Computed values

crystal & space group & theory & minimum neptunium–oxygen bond distance d_min [angstrom] & minimum copper–oxygen bond distance d_min [angstrom] & minimum lead–oxygen bond distance d_min [angstrom] \\
\hline
Pb₂CuNpO₈ & C2/m, monoclinic & DFT (r2SCAN) & 1.88 & 1.90 & 2.16 \\